{"compound": "(10-10) trigonal Hf1 N3 Zr2 surface", "space_group": "P-3m1, no. 164", "system": "thickness t = 5.5 Å", "method": "LDA", "surface energy per unit area [J/m^2]": 3.12}
{"compound": "(010) orthorhombic Ni1 Pd1 Si2 surface", "space_group": "Pmn21, no. 31", "system": "thickness t = 10.9 Å", "method": "LDA", "surface energy per unit area [J/m^2]": 2.16}
{"compound": "(111) L12 Ni3Mn surface", "system": "thickness t = 8.1 Å", "method": "PBEsol", "surface energy per unit area [J/m^2]": 2.44}
{"compound": "(100) tetragonal As1 Li1 Mn1 surface", "space_group": "P4/nmm, no. 129", "system": "thickness t = 3.8 Å", "method": "PBE", "remark": "not the ground state; doubtful: it includes the strain energy of another functional's geometry", "surface energy per unit area [J/m^2]": 0.71}
{"compound": "(110) orthorhombic In4 Ni1 surface", "space_group": "Ccce, no. 68", "system": "thickness t = 10.9 Å", "method": "PET-OMat-S (machine-learned potential)", "surface energy per unit area [J/m^2]": 0.55}
{"compound": "(100) tetragonal O6 Sn1 Sr2 Ti1 surface", "space_group": "I4/m, no. 87", "system": "thickness t = 11.2 Å", "method": "rev-vdW-DF2", "remark": "doubtful: it includes the strain energy of another functional's geometry", "surface energy per unit area [J/m^2]": 1.29}
{"compound": "(100) tetragonal B2 V3 surface", "space_group": "P4/mbm, no. 127", "system": "thickness t = 8.5 Å", "method": "r2SCAN", "surface energy per unit area [J/m^2]": 4.15}
{"compound": "La4N2S3", "space_group": "Pnnm", "system": "(100) surface, 6.8 Å film", "method": "PET-OMAD-S (machine-learned potential)", "surface energy per unit area [J/m^2]": 0.46}
{"compound": "(010) orthorhombic Al1 Cu1 Pt1 surface", "space_group": "Ima2, no. 46", "system": "thickness t = 9.8 Å", "method": "SevenNet-0 (machine-learned potential)", "surface energy per unit area [J/m^2]": 1.20}
{"compound": "(100) monoclinic Ge1 Pt1 Ru1 Si1 surface", "space_group": "P21, no. 4", "system": "thickness t = 9.6 Å", "method": "PBEsol", "remark": "doubtful: it includes the strain energy of another functional's geometry", "surface energy per unit area [J/m^2]": 1.11}
{"compound": "(110) cubic Ag2 Al1 Mg1 surface", "space_group": "Fm-3m, no. 225", "system": "thickness t = 6.9 Å", "method": "PBEsol", "remark": "doubtful: it includes the strain energy of another functional's geometry", "surface energy per unit area [J/m^2]": 1.01}
{"compound": "(11-20) rhombohedral S4 Se1 Zn5 surface", "space_group": "R3m, no. 160", "system": "thickness t = 7.8 Å", "method": "PW91", "remark": "doubtful: it includes the strain energy of another functional's geometry", "surface energy per unit area [J/m^2]": 0.46}
{"compound": "(001) monoclinic Be2 Na2 O3 surface", "space_group": "P21/c, no. 14", "system": "thickness t = 9.8 Å", "method": "r2SCAN", "surface energy per unit area [J/m^2]": 0.91}
{"compound": "orthorhombic GaNbO4 (gallium niobate)", "space_group": "Cmmm, no. 65", "system": "(010) surface plane, thickness t = 13.4 Å", "method": "PET-OMat-S+D3(BJ) (machine-learned potential)", "surface energy per unit area [J/m^2]": 0.52}
{"compound": "CaTiO2Te", "space_group": "P3m1", "system": "(11-20) surface, 5.5 Å film", "method": "PBE", "surface energy per unit area [J/m^2]": 0.31}
{"compound": "orthorhombic Sb2Te3 (antimony telluride)", "space_group": "Immm, no. 71", "system": "(100) surface plane, thickness t = 4.3 Å", "method": "MACE-MPA-0 (machine-learned potential)", "surface energy per unit area [J/m^2]": 0.15}
{"compound": "(010) orthorhombic Cd2 S2 Se1 Zn1 surface", "space_group": "Imm2, no. 44", "system": "thickness t = 18.2 Å", "method": "PET-MAD-S 1.6 (machine-learned potential)", "surface energy per unit area [J/m^2]": 0.47}
{"compound": "(110) cubic Ga1 Li2 Pd1 surface", "space_group": "F-43m, no. 216", "system": "thickness t = 8.5 Å", "method": "PET-MAD-S 1.6 (machine-learned potential)", "surface energy per unit area [J/m^2]": 0.96}
{"compound": "trigonal Fe2Si (diiron silicide)", "space_group": "P-3m1, no. 164", "system": "(10-10) surface plane, thickness t = 10.2 Å", "method": "PBE", "surface energy per unit area [J/m^2]": 2.14}
{"compound": "ZrTa2C3", "space_group": "Immm", "system": "(001) surface, 14.5 Å film", "method": "AM05", "remark": "doubtful: it includes the strain energy of another functional's geometry", "surface energy per unit area [J/m^2]": 3.99}
{"compound": "(11-20) CuPt-ordered GaAlAs2 surface", "space_group": "R3m, no. 160", "system": "thickness t = 6.0 Å", "method": "PET-MAD-S 1.6 (machine-learned potential)", "surface energy per unit area [J/m^2]": 0.82}
{"compound": "HfThSi2O8", "space_group": "I-4m2", "system": "(100) surface, 3.4 Å film", "method": "r²SCAN+rVV10", "surface energy per unit area [J/m^2]": 1.17}
{"compound": "(10-10) trigonal Au1 Cu2 Ni6 Sn3 surface", "space_group": "P-3m1, no. 164", "system": "thickness t = 3.6 Å", "method": "PBE", "remark": "doubtful: it includes the strain energy of another functional's geometry", "surface energy per unit area [J/m^2]": 1.30}
{"compound": "YZnPO", "space_group": "R-3m", "system": "(11-20) surface, 7.7 Å film", "method": "PBEsol", "surface energy per unit area [J/m^2]": 1.06}